Simulation summary

Crystal & Symmetry & System & Method & Remark & Result \\
\hline
La4Sc4Ge4CN & Cmmm & +2.4% uniaxial strain along [100] & SG4 & - & DOS near E$_{F}$ (about ±0.4 eV) 0.511 states/eV per atom \\
ScNi2Si3 & I4/mmm & - & DFT-PBEsol & - & DOS near E$_{F}$ (about ±0.4 eV) 0.475 states/eV per atom \\
cubic palladium difluoride (PdF$_{2}$) & Pa$\bar{3}$ & - & v2-sregTM & - & DOS near E$_{F}$ (about ±0.4 eV) 0.737 states/eV per atom \\
monoclinic Mn$_{2}$Ru$_{5}$RhGa$_{4}$ & Cm & - & TASK & not the ground state & DOS near E$_{F}$ (about ±0.4 eV) 0.556 states/eV per atom; spin polarization near the Fermi level 38.87 %; highest spin moment of any atom 3.703 Bohr magnetons \\
NiIn5 & I4/mcm & +1.5% biaxial strain in the (001) plane & N12 & - & DOS near E$_{F}$ (about ±0.4 eV) 0.375 states/eV per atom \\
orthorhombic Ta$_{11}$W & Cmmm & (001) plane strained biaxially by +1.5% & DFT-PBEsol & - & DOS near E$_{F}$ (about ±0.4 eV) 1.222 states/eV per atom; strain-induced change in total energy 6.752 meV per atom; average in-plane stress (tensile positive) 3.847 GPa \\
C10H6As4O4 & Fmmm & -1.2% biaxial strain in the (001) plane & rev-vdW-DF2 & - & DOS near E$_{F}$ (about ±0.4 eV) 0.063 states/eV per atom \\
monoclinic Cu$_{2}$Fe$_{2}$TeO$_{6}$ & C2/m & - & DFT-PBEsol & - & DOS near E$_{F}$ (about ±0.4 eV) 0.447 states/eV per atom; spin polarization near the Fermi level -3.99 %; highest spin moment of any atom 3.468 Bohr magnetons \\
tetragonal Sb$_{8}$O$_{8}$Te$_{3}$S & P4/mmm & - & DFT-HSE06 & - & DOS near E$_{F}$ (about ±0.4 eV) 0.052 states/eV per atom \\
rhombohedral Sc$_{8}$AsP$_{3}$S$_{4}$ & R$\bar{3}$m & - & DFT-PBEsol & - & DOS near E$_{F}$ (about ±0.4 eV) 0.359 states/eV per atom; G$_{Hill}$ 68.61 GPa; Hill Young's modulus E$_{H}$ 168.4 GPa; elastic stiffness coefficient c$_{11}$ 190.4 GPa; elastic stiffness coefficient c$_{12}$ 51.88 GPa; elastic stiffness coefficient c$_{13}$ 68.78 GPa \\
Ti3Co2Ni & C2/c & - & TASK & - & DOS near E$_{F}$ (about ±0.4 eV) 0.546 states/eV per atom \\
trigonal Al$_{3}$B$_{3}$N$_{4}$As$_{2}$ & P3m1 & (0001) plane strained biaxially by -0.5% & rSCAN & - & DOS near E$_{F}$ (about ±0.4 eV) 0.093 states/eV per atom \\